Task: estimate the PBEsol+SOC result for germanium-site aluminum in PtSrBaGe (R3m) (1 of 7 replaced).
Answer: DOS near EF (about ±0.4 eV) 0.784 states/eV per atom

Task: estimate the r2SCAN+SOC result for hafnium-site tungsten (site 3 of 3) in Ti3Hf3C2N4 (P3m1) (1 of 12 replaced).
Answer: DOS near EF (about ±0.4 eV) 0.314 states/eV per atom

Task: estimate the r2SCAN meta-GGA result for manganese-site iron in Ni5MnSb (P4/mmm) (1 of 4 replaced).
Answer: DOS near EF (about ±0.4 eV) 0.590 states/eV per atom, electron spin polarization in an energy window around EF -17.48 %, total magnetic moment per cell 22.14 Bohr magnetons and largest local magnetic moment (spin contribution) 3.712 Bohr magnetons

Task: estimate the rVV10 result for VMoSe2Te2 (P3m1).
Answer: DOS near EF (about ±0.4 eV) 0.299 states/eV per atom, electron spin polarization in an energy window around EF -26.15 % and largest local magnetic moment (spin contribution) 0.864 Bohr magnetons

Task: estimate the DFT (PBEsol) result for CoTi6Se2 (P31m).
Answer: DOS near EF (about ±0.4 eV) 0.784 states/eV per atom

Q: What does DFT-LDA give for a neutral copper vacancy (next to 6 Al, 4 Cu and 2 Ni) in Al4Cu5Ni (Cm) (30 atoms/cell)?
A: The DOS near EF (about ±0.4 eV) is 0.333 states/eV per atom.

Q: What does HSE06 hybrid DFT give for Zn2Au2Ca3Sb4 (P-3m1)?
A: The DOS near EF (about ±0.4 eV) is 0.073 states/eV per atom.

Q: What does HSE06 hybrid DFT give for silicon-site bismuth in CrB-type ZrSi (1 of 12 replaced)?
A: The DOS near EF (about ±0.4 eV) is 0.328 states/eV per atom.

Q: What does r2SCAN+rVV10 give for MgSc3S (Pm-3m)?
A: The DOS near EF (about ±0.4 eV) is 0.734 states/eV per atom.

Task: estimate the SCAN+rVV10 result for AlPd6Fe (P4/mmm).
Answer: DOS near EF (about ±0.4 eV) 0.683 states/eV per atom, electron spin polarization in an energy window around EF -18.22 % and largest local magnetic moment (spin contribution) 3.516 Bohr magnetons

Task: estimate the HISS result for Sc4SbS3 (P63/mmc).
Answer: DOS near EF (about ±0.4 eV) 0.368 states/eV per atom

Q: What does DFT (PBEsol) give for Ge5SeS5 (P1)?
A: The DOS near EF (about ±0.4 eV) is 0.352 states/eV per atom and the mixing energy relative to Ge5Se6 and Ge5S6 in the C2/m structure is 3.143 meV/atom.

Task: estimate the DFT-LDA result for a neutral oxygen vacancy (site 2 of 2) in 6H-FeBaO3 (P63/mmc) (30 atoms/cell).
Answer: DOS near EF (about ±0.4 eV) 0.329 states/eV per atom, electron spin polarization in an energy window around EF -64.95 %, total magnetic moment per cell 19.61 Bohr magnetons and largest local magnetic moment (spin contribution) 3.385 Bohr magnetons

Q: What does r2SCAN meta-GGA give for tantalum-site zirconium in AlPd5Ta (P4/mmm) (1 of 4 replaced)?
A: The DOS near EF (about ±0.4 eV) is 0.229 states/eV per atom.

Task: estimate the HSE06 hybrid DFT result for bismuth-site cadmium (next to 1 Bi and 3 Pd) in Bi8Pd3Pt (R-3) (1 of 16 replaced).
Answer: DOS near EF (about ±0.4 eV) 0.375 states/eV per atom

Task: estimate the optPBE-vdW result for platinum-site zinc (site 2 of 4) in Pt9NbZr2 (P4/mmm) (1 of 18 replaced) (remark: doubtful: the average over energy may be far from the value at the Fermi level itself, and can even change the other way).
Answer: DOS near EF (about ±0.4 eV) 0.829 states/eV per atom

Task: estimate the HSE06 hybrid DFT result for phosphorus-site selenium in YLaP2 (R-3m) (doped with 25% selenium).
Answer: DOS near EF (about ±0.4 eV) 0.208 states/eV per atom

Q: What does HISS give for AlIn2 (Fddd) (remark: doubtful)?
A: The DOS near EF (about ±0.4 eV) is 0.342 states/eV per atom.

Task: estimate the r2SCAN meta-GGA result for silicon-site gallium (site 4 of 5) in W4GeSi7 (P4mm) (1 of 28 replaced).
Answer: DOS near EF (about ±0.4 eV) 0.159 states/eV per atom

Task: estimate the HISS result for Pd5Nb4 (I4/mmm).
Answer: DOS near EF (about ±0.4 eV) 0.547 states/eV per atom

Q: What does HSE06 hybrid DFT give for Ge substituting for Ga (site 2 of 3) in Ca2Au3Ga4Al (C222) (1 in 12)?
A: The DOS near EF (about ±0.4 eV) is 0.335 states/eV per atom.

Q: What does HSEsol give for Sc2GeSe (R-3m)?
A: The DOS near EF (about ±0.4 eV) is 0.148 states/eV per atom.

Task: estimate the SOGGA result for neutral antisite titanium on the tellurium sublattice (next to 3 Hf) in a sheet of TiHf2Te6 (27 atoms/cell).
Answer: DOS near EF (about ±0.4 eV) 0.662 states/eV per atom

Q: What does rVV10 give for neutral antisite palladium on the selenium sublattice in 1T-PdSe2 (27 atoms/cell)?
A: The DOS near EF (about ±0.4 eV) is 0.446 states/eV per atom.